First-principles data

Formula & Space group & Case & Theory & Remark & Result & experiment \\
\hline
Si2N2O & Cmc21 & vacancy of N, net spin 1 μB at charge 0 and 0 μB at charge -1 & DFT-r2SCAN & the same atoms are lower as another defect; this method missed its lab check & E(0/1−) - E$_{VBM}$ 3.02 eV; E$_{CBM}$ - E(0/1−) 2.61 eV & - \\
Si & - & substitutional potassium impurity (KSi) & DFT-HSE06 & - & E(1+/0) - E$_{VBM}$ 0.46 eV; E$_{CBM}$ - E(1+/0) 0.68 eV & Si (Fd-3m): defect level below the conduction band 0.26 eV (for K, donor), defect level below the conduction band 0.77 eV (for K, donor) \\
Mo on Se's site beside a vacancy of Se across the layer in free-standing monolayer 2H-MoSe2 & - & - & DFT-HSE06 & the defect holds the carrier little better than the perfect sheet does; such values missed their lab check & E(1−/2−) - E$_{VBM}$ 2.28 eV; E$_{CBM}$ - E(1−/2−) -0.30 eV; ε(-1/-2) − E$_{vac}$ -3.45 eV & - \\
beta-Si$_{3}$N$_{4}$ & - & silicon-site rhenium (ReSi), total magnetic moment 1 μB for q = -4 and 2 μB for q = -5, metastable configuration at q = -4 & DFT-HSE06 & one charge is never the lowest (negative U); a lower electronic state was found; an unsure charge correction & E(4−/5−) - E$_{VBM}$ 4.40 eV; E$_{CBM}$ - E(4−/5−) 1.37 eV & - \\